When Al4NiPt2Cu in #65 is calculated with HSE06 (remark: doubtful: it includes the strain energy of another functional's geometry), the formation energy is -0.80 eV per atom.